DFT results

| Crystal | Space group | System | Theory | Remark | Result |
|---|---|---|---|---|---|
| rhombohedral Sb2Te3 | R-3m | Cr on Sb's site | r2SCAN+rVV10 | - | Bader charge of the Cr atom (defect charge 0) 1.02 e |
| alpha-dibismuth tritelluride | - | Cr_i center | r2SCAN+rVV10 | - | Bader charge of the Cr atom (defect charge +3) 1.03 e; Bader charge of the Cr atom (defect charge +2) 0.96 e; Bader charge of the Cr atom (defect charge +1) 0.83 e |
| ferroelectric lithium metaniobate | R3c | Cr_Nb center | DFT-r2SCAN | - | Bader charge of the Cr atom (defect charge +1) 2.28 e; Bader charge of the Cr atom (defect charge 0) 2.20 e; Bader charge of the Cr atom (defect charge -1) 2.10 e; Bader charge of the Cr atom (defect charge -2) 1.91 e |
| zinc-blende InAs | F-43m | interstitial Cr | r2SCAN+rVV10 | - | Bader charge of the Cr atom (defect charge +2) 0.85 e; Bader charge of the Cr atom (defect charge +1) 0.72 e |
| beta-moly disilicide | P6222 | Cr_i center | DFT-r2SCAN | may be far off, from a poor partition | Bader charge of the Cr atom (defect charge +2) -0.53 e; Bader charge of the Cr atom (defect charge +1) -0.58 e |
| diarsenic triselenide (As2Se3) | C2/m | Cr_As center, on the 4i site with 6 Se neighbours at a mean 2.68 Å | r2SCAN+rVV10 | - | Bader charge of the Cr atom (defect charge 0) 1.25 e |
| diamond (carbon) | - | Cr_i center | DFT-r2SCAN | - | Bader charge of the Cr atom (defect charge +2) 1.22 e; Bader charge of the Cr atom (defect charge +1) 1.20 e; Bader charge of the Cr atom (defect charge 0) 1.13 e; Bader charge of the Cr atom (defect charge -1) 1.10 e |
| In3AlAs4 | P-43m | Cr_i center, an ordered alloy | r2SCAN+rVV10 | - | Bader charge of the Cr atom (defect charge +2) 0.89 e; Bader charge of the Cr atom (defect charge +1) 0.71 e |
| aluminium nitride (AlN) | - | Cr_i center | DFT-r2SCAN | - | Bader charge of the Cr atom (defect charge +3) 1.41 e; Bader charge of the Cr atom (defect charge +2) 0.95 e; Bader charge of the Cr atom (defect charge +1) 0.45 e; Bader charge of the Cr atom (defect charge 0) -0.10 e |
| 3C-carborundum | - | Cr_i center | DFT-r2SCAN | - | Bader charge of the Cr atom (defect charge +3) 1.09 e; Bader charge of the Cr atom (defect charge +2) 0.93 e; Bader charge of the Cr atom (defect charge +1) 0.77 e |
| bare Cr2O3(01-12) surface | - | top Cr atom (originally bonded to 5 O) carrying 2 acac (the surface has 2 H on its O atoms), 1.32 nm² cell | r2SCAN+rVV10 | a state may be metastable; crowded by its periodic images | Bader charge of the Cr atom 1.89 e; total Bader charge of the ligands -1.27 e; outward displacement of the Cr atom 1.26 Å; length of the Cr atom's shortest bond to the surface 1.95 Å; number of the Cr atom's remaining bonds to the surface 3 |
| monoclinic HfO2 | P21/c | interstitial Cr | DFT-r2SCAN | - | Bader charge of the Cr atom (defect charge -2) 0.38 e |
| alpha-germanium(II) selenide | Pnma | Cr_i center | r2SCAN+rVV10 | - | Bader charge of the Cr atom (defect charge +2) 0.97 e; Bader charge of the Cr atom (defect charge +1) 0.87 e; Bader charge of the Cr atom (defect charge 0) 0.88 e |
| indium monoantimonide (InSb) | - | Cr_i center | r2SCAN+rVV10 | - | Bader charge of the Cr atom (defect charge +1) 0.64 e |